Computed values

alpha-quartz SiO$_{2}$(10$\bar{1}$0) carrying 7.6 vicinal silanols per square nanometre, band of the O-H stretch of hydrogen-bonded OH bonded to Hf and Si (the higher in wavenumber of 2 such; one mode per cell) at the reacting site after the step O-H* + HfCl4 → O-HfCl3* + HCl, 1.3 nm² per periodic cell | r2SCAN+rVV10 (remark: such values missed their lab check in r2SCAN+rVV10; the product may have lower forms; rough for a hydrogen-bonded group) | Morse-corrected vibrational frequency 3383 cm^-1